DFT results

formula; symmetry; system; method; remark; result
orthorhombic ordered In0.75Ga0.25Te; Cmcm; -; DFT (LDA); doubtful: it includes the strain energy of another functional's geometry; E_form -0.20 eV per atom
orthorhombic RbCl; Cmmm; S dopant on a Cl site, under -1.2% of biaxial strain in the (110) plane, 1 in 16; DFT-PBEsol; -; "cell length a 5.432 Å; lattice constant b 5.589 Å; c 3.841 Å; mean dopant–neighbour distance over the 8 closest atoms 3.380 Å; ΔV/V (per-atom volumes) 0.837 %"
rhombohedral PbSiCTe; R3m; 2D form, 2 layers; HSE06@PBE; doubtful; VBM depth below vacuum 4.64 eV
cinnabar (HgS); -; (10-10) facet, 4.8 Å film; DFT-PBEsol; doubtful: a label or description may not fit the structure that was computed; film thickness t from the outermost nuclear positions 4.028 Å
tetragonal gamma-LiAlO2; -; (001) facet, 7.8 Å film; PBE0@PBE; -; theoretical electronic band gap 6.22 eV
hcp Ag; -; (0001) facet, 9.5 Å film; DFT-r2SCAN; -; density of electronic states g(E) within roughly 0.2 eV on either side of the Fermi level 0.288 states/eV per atom
monoclinic ordered W0.75Mo0.25S1.5Se0.5; Cm; 2D form, 1 layer; PBE+D3(BJ); doubtful; electron affinity χ 4.03 eV
orthorhombic Ir5CoAl6; Cmmm; -; DFT-PBE; -; theoretical electronic band gap 0.00 eV